Q: What does PBEsol give for BaSr5Si2O10 (space group Fmm2, no. 42)?
A: The lowest q = 0 optical phonon frequency ν_opt (minus sign if imaginary) is 35.87 cm-1, the orientationally averaged electronic relative permittivity ε_r,∞ is 3.604 and the polarization-averaged long-wavelength refractive index is 1.899.

Task: estimate the HSE06 result for ordered Sc0.5Ga0.5N (space group C2/m, no. 12) (on the lattice of ScInN2).
Answer: calculated energy gap 2.01 eV

Task: estimate the r2SCAN result for In2Al2NP3 (space group Pmm2, no. 25) (+3% uniaxial strain along [010], other dimensions held) (remark: without LO-TO splitting).
Answer: highest phonon wavenumber at q = 0 (without LO–TO splitting) 617 cm-1

Task: estimate the HSE06 result for RbCdIrBr4Cl2 (space group C2, no. 5).
Answer: lattice constant a 6.710 Å, lattice parameter b 11.91 Å, lattice parameter c 7.553 Å, density 4.304 g/cm3, avg. NN distance r_NN 2.550 Å and lattice angle β of the conventional cell 93.38 degrees